Calculated properties

cubic Rb3Bi (Fm-3m), +1.5% uniaxial strain along [111], other dimensions held; r²SCAN; mean distance to the nearest neighbour: 3.903 Å; shortest distance from Bi to its first shell of neighbours: 3.902 Å; longest distance from Bi to its first shell of neighbours: 3.962 Å
Pt5Pd3Si8 (Pm), at p = 1.5 GPa; PBE; volume: 15.2 Å³/atom